First-principles data

Formula	Symmetry	Case	Method	EA [eV]	experiment
zirconium disulfide (ZrS2)	-	Se-on-S substitution in a sheet, 2.08% Se	DFT (PBEsol)	5.35	-
rhombohedral HfSn2Se6	R-3	two-dimensional (2D) nanosheet, 2 layers	HSE06+D3	5.58	-
Mg2TaN3	-	(100)-oriented slab, about 10 Å thick ({11-20} on the underlying hexagonal axes), with Cd for the outermost Mg	hybrid DFT (HSE06)	2.89	-
In5NP4	R3m	(11-20) surface, 8.1 Å film	DFT (r2SCAN)	4.35	-
(11-20)-oriented rhombohedral Mg4CdTe5 surface	R3m	4.6 Å film	vdW-DF-C09	2.95	-
(1 0 0)-oriented orthorhombic MgZnSe2 surface	Pmn21	6.1 Å film	HSEsol	3.25	-
cotunnite PbCl2	Pnma	(001) surface, 19.9 Å film	DFT (LDA)	4.31	-
hexagonal beryllium oxide (BeO)	P63/m	(0001) surface, 8.3 Å film	SCAN	1.23	BeO (P63mc): electron affinity 1.5 eV
(0 1 0)-oriented orthorhombic Na5InO4 surface	Pmmn	11.4 Å film	DFT (r2SCAN)	1.92	-
trigonal boron monoselenide (BSe)	P-3m1	two-dimensional (2D) nanosheet, 2 layers	HSEsol	2.60	-
(1 0 0)-oriented tetragonal LuAgTe2 surface	P-421m	3.4 Å film	HISS	3.89	-
TlGeSbBr6	P312	(11-20) surface, 14.3 Å film	DFT (r2SCAN)	3.76	-